DFT results

Ti3CO3 (C2/m) was studied in r²SCAN+rVV10, where its density equals 4.59 g/cm3, its E_coh equals 7.02 eV/atom and its electronic DOS g(EF) equals 0.285 per eV per atom.

Within r²SCAN, AgCu2AsS4 (I-4) is found to have a density of 4.65 g/cm3, an E_compound − E_competing phases of 48 meV/atom and an E_coh of 3.38 eV/atom.

Sr2YO3 (Immm) was studied in r²SCAN, where its density equals 4.87 g/cm3, its E_compound − E_competing phases equals 185 meV/atom, its E_coh equals 5.63 eV/atom and its electronic DOS g(EF) equals 0.07 per eV per atom.

Within r²SCAN, La2Mg3Ge3 (P2/m) is found to have a density of 4.67 g/cm3, an E_compound − E_competing phases of 16 meV/atom, an E_coh of 3.77 eV/atom and an electronic DOS g(EF) of 0.17 per eV per atom.

HfMn2Be3 (P6/mmm) (NM calculation) was studied in r²SCAN, where its density equals 7.72 g/cm3, its E_coh equals 3.92 eV/atom and its electronic DOS g(EF) equals 1.11 per eV per atom.

Within r²SCAN, Y2Zn2TaN5 (P1) is found to have a density of 6.96 g/cm3, an E_compound − E_competing phases of 37 meV/atom and an E_coh of 5.47 eV/atom.

Ru2VO5 (P2/c) was studied in r²SCAN+U, where its density equals 6.54 g/cm3, its E_compound − E_competing phases equals 90 meV/atom and its electronic DOS g(EF) equals 0.27 per eV per atom.

Al2S3 (Cc) was studied in r²SCAN, where its density equals 2.28 g/cm3, its E_compound − E_competing phases equals -67 meV/atom and its E_coh equals 4.45 eV/atom. Measurements on Al2S3 (P61) find a cohesive energy of 4.59 eV per atom (heats of formation). Measurements on Al2S3 (wurtzite) find a density of 2550 kg/m³.

Within revTPSS, YCoSi2 (Cmcm) is found to have a density of 5.34 g/cm3 and an electronic DOS g(EF) of 0.48 per eV per atom.

LuScVFe3 (Cmc21) was studied in r²SCAN, where its density equals 7.58 g/cm3, its E_compound − E_competing phases equals 21 meV/atom, its E_coh equals 4.60 eV/atom and its electronic DOS g(EF) equals 0.33 per eV per atom.

Within r²SCAN, SrCa(CO3)2 (R-3) is found to have a density of 3.10 g/cm3, an E_compound − E_competing phases of 22 meV/atom and an E_coh of 6.04 eV/atom.

Within r²SCAN+rVV10, NaLiS (P4/nmm) is found to have a density of 1.99 g/cm3, an E_compound − E_competing phases of -16 meV/atom and an E_coh of 3.35 eV/atom.

Within r²SCAN+rVV10, Bi2GeS5 (Pbca) is found to have a density of 5.56 g/cm3, an E_compound − E_competing phases of 41 meV/atom and an E_coh of 3.46 eV/atom.

YFeScCrN4 (P2_1/m) was studied in r²SCAN, where its density equals 5.58 g/cm3, its E_compound − E_competing phases equals 126 meV/atom and its E_coh equals 5.60 eV/atom.

Within r²SCAN+U, BiMnO(BO3) (Pnma) is found to have a density of 6.04 g/cm3 and an E_compound − E_competing phases of 27 meV/atom.

Within r²SCAN, RuO2 (Pa-3) (NM calculation) is found to have a density of 7.80 g/cm3, an E_coh of 5.11 eV/atom and an electronic DOS g(EF) of 0.452 per eV per atom. Measurements on RuO2 (P42/mnm) find a density of 7.2 g/cm³ (293 K) and a cohesive energy of 5.02 eV per atom (heats of formation).

Within r²SCAN+rVV10, ScMoSbO6 (P2_1) is found to have a density of 5.76 g/cm3, an E_compound − E_competing phases of 2 meV/atom, an E_coh of 5.81 eV/atom and an electronic DOS g(EF) of 0.05 per eV per atom.

CoPd4Zn3 (I4/mmm) was studied in r²SCAN, where its density equals 10.20 g/cm3, its E_compound − E_competing phases equals 38 meV/atom, its E_coh equals 3.63 eV/atom and its electronic DOS g(EF) equals 0.30 per eV per atom.

Within r²SCAN, ZnMoN2 (P-6m2) is found to have a density of 6.90 g/cm3, an E_coh of 4.52 eV/atom and an electronic DOS g(EF) of 0.122 per eV per atom.

YGa3Ge (P2_1/m) was studied in r²SCAN, where its density equals 6.03 g/cm3, its E_compound − E_competing phases equals 83 meV/atom, its E_coh equals 3.69 eV/atom and its electronic DOS g(EF) equals 0.20 per eV per atom.

Within r²SCAN, Nb3CrMn2Si3 (Amm2) is found to have a density of 6.70 g/cm3, an E_compound − E_competing phases of 22 meV/atom, an E_coh of 5.35 eV/atom and an electronic DOS g(EF) of 0.58 per eV per atom.

Within r²SCAN+rVV10, ScCr2As2 (P4/nmm) is found to have a density of 5.70 g/cm3, an E_compound − E_competing phases of 61 meV/atom, an E_coh of 4.31 eV/atom and an electronic DOS g(EF) of 0.33 per eV per atom.

Within r²SCAN, Na3TbHfO5 (C2/c) is found to have a density of 6.27 g/cm3 and an E_compound − E_competing phases of 15 meV/atom.

Within r²SCAN+rVV10, BiGa3O6 (P-3) (no spin) is found to have a density of 7.00 g/cm3 and an E_coh of 4.76 eV/atom.

Within r²SCAN+rVV10, Cu4Bi2O (P1) is found to have a density of 9.87 g/cm3, an E_compound − E_competing phases of 93 meV/atom, an E_coh of 3.72 eV/atom and an electronic DOS g(EF) of 0.28 per eV per atom.

Within r²SCAN+rVV10, ZnNb2Te4 (F-43m) is found to have a density of 6.63 g/cm3, an E_coh of 4.00 eV/atom and an electronic DOS g(EF) of 0.472 per eV per atom.

YCoRu (Imma) was studied in r²SCAN, where its density equals 8.22 g/cm3, its E_compound − E_competing phases equals 7 meV/atom, its E_coh equals 5.28 eV/atom and its electronic DOS g(EF) equals 0.56 per eV per atom.

Within r²SCAN+rVV10, Au2ZrOSe4 (P6_3/mmc) is found to have a density of 8.72 g/cm3, an E_compound − E_competing phases of 285 meV/atom, an E_coh of 4.19 eV/atom and an electronic DOS g(EF) of 0.20 per eV per atom.

Within r²SCAN+rVV10, La2ZnNiS5 (P2_1) is found to have a density of 4.99 g/cm3, an E_compound − E_competing phases of 94 meV/atom and an E_coh of 5.03 eV/atom.

BaCrMoTe4 (P-1) was studied in r²SCAN, where its density equals 6.22 g/cm3, its E_coh equals 3.68 eV/atom and its electronic DOS g(EF) equals 0.229 per eV per atom.

Nb7C2 (C2/m) was studied in r²SCAN, where its density equals 8.03 g/cm3, its E_compound − E_competing phases equals 47 meV/atom, its E_coh equals 7.04 eV/atom and its electronic DOS g(EF) equals 0.53 per eV per atom.

Within r²SCAN+U, Nd4Cu5O11 (C2/m) is found to have a density of 6.73 g/cm3 and an E_compound − E_competing phases of 33 meV/atom.